DFT results

amorphous SiO2 after drying, with 1.4 free OH/nm² and exposed, strained Si centers, C atom (in CH3O; bonded to 3 H and O) of reacted SiPh(OMe)3 (split into C8H11O2Si (on O) and CH3O (on Si)), θ = 0.69 nm⁻²; PBEsol ΔSCF on r2SCAN+rVV10 geometries (remark: not checked against measurements; one small patch, and a learned potential made the glass; the surface is metastable, as it has a lower form; other products may be lower); core-level C 1s binding-energy shift (relative to C bonded to 3 H and O in gaseous SiPh(OMe)3) -0.55 eV